First-principles data

Crystal & Space group & System & Theory & Result \\
\hline
trigonal MoAsTe$_2$ & P-3m1, No. 164 & - & r2SCAN+rVV10 & E$_f$ -0.23 eV atom⁻¹ \\
Rh2AlGe2 & P3m1 & - & r2SCAN+rVV10 & volume per atom 15.3 A^3/atom \\
ZrMn2Fe3 & R3m & - & r2SCAN & compression modulus 120 GPa \\
cubic Be$_3$MoN$_4$ (beryllium molybdenum nitride) & P-43m, No. 215 & (110) surface & r2SCAN & surface energy 2.22 J m-2 \\
AgIn3 & Pm-3m & (211) surface & PBEsol & surface energy 0.45 J m-2 \\
monoclinic TiO & - & (20-1) surface & PBEsol & surface energy 1.36 J m-2 \\
ZnSnO2 & Pca21 & - & r2SCAN & calculated Kane energy parameter of the lowest vertical band-to-band transition 2.71 eV \\
monoclinic Pd$_3$SnO$_8$ (palladium tin oxide) & Pm, No. 6 & - & r2SCAN & volume per atom 11.2 A^3/atom \\
orthorhombic Rh$_2$PdSi (rhodium palladium silicide) & Pnma, No. 62 & (100) surface & r2SCAN & surface energy 2.13 J m-2 \\
tetragonal ScSiSe & P4/nmm, No. 129 & - & r2SCAN & crystallographic density D$_x$ 4.47 g/cm³; energy above the lowest-energy combination of other phases 165 meV atom⁻¹; energy of cohesion 4.87 eV atom⁻¹; N(E$_F$) 0.35 per eV per atom \\
orthorhombic BiMnAuO$_5$ (bismuth manganese gold oxide) & Pbam, No. 55 & - & r2SCAN+U & volume per atom 12.8 A^3/atom \\
orthorhombic ZnGaGeN$_3$ & C222$_1$, No. 20 & - & HSE06 & lattice contribution to the thermal conductivity at 300 K, maximum over all directions (Boltzmann transport, HSE06) 81.29 W/mK \\
orthorhombic WMoN (tungsten molybdenum nitride) & Pbcm, No. 57 & - & r2SCAN & magnetization M 0.00 μ_B/atom \\
monoclinic TeSe$_2$ & P2/c, No. 13 & (001) surface & r2SCAN & ionisation energy 5.37 eV \\
orthorhombic NiPd$_2$ZnAl$_2$ intermetallic & Pmc2$_1$, No. 26 & - & r2SCAN & crystallographic density D$_x$ 8.12 g/cm³; energy above the lowest-energy combination of other phases 37 meV atom⁻¹; energy of cohesion 4.28 eV atom⁻¹; N(E$_F$) 0.34 per eV per atom \\
tetragonal KAg$_2$SbS$_4$ & I-42m, No. 121 & - & HSE06 & calculated smallest direct band-gap energy E$_g$,dir 2.27 eV \\
Ge3P4 & P-43m & temperature: 300 & r2SCAN & c-axis lattice thermal conductivity at 300 K from the Boltzmann transport equation with r2SCAN 24.60 W/mK \\
monoclinic AgMgF$_5$ (silver magnesium fluoride) & C2/c, No. 15 & wavelength: 193 & HSE06 with independent particles & linear absorption coefficient at a wavelength of 193 nm from HSE06 hybrid-functional bands 67.60 per μm; electronic contribution to the relative permittivity from HSE06 bands at the independent-particle level 2.70; HSE06 Abbe number 13.6 \\
tetragonal Na$_4$AgAu intermetallic & I422, No. 97 & (110) surface & r2SCAN & surface energy 0.37 J m-2 \\
hexagonal Rh$_3$Sn$_2$Bi intermetallic & P6mm, No. 183 & - & r2SCAN & crystallographic density D$_x$ 10.51 g/cm³; energy of cohesion 4.53 eV atom⁻¹; N(E$_F$) 0.41 per eV per atom \\
rhombohedral CaMg$_2$Bi$_6$ intermetallic & R-3m, No. 166 & no spin & r2SCAN+rVV10 & shear modulus μ 21.6 GPa; tensile modulus 55.4 GPa \\
rhombohedral CsCdP$_7$ (cesium cadmium phosphide) & R3, No. 146 & - & r2SCANh & volume per atom 31.1 A^3/atom \\
rhombohedral ScSbO$_3$ & R-3, No. 148 & - & HSE06 & calculated smallest direct band-gap energy E$_g$,dir 4.86 eV \\
rhombohedral Tl$_2$NiMnO$_6$ (thallium nickel manganese oxide) & R3, No. 146 & - & r2SCAN+U & crystallographic density D$_x$ 8.72 g/cm³; energy above the lowest-energy combination of other phases 74 meV atom⁻¹ \\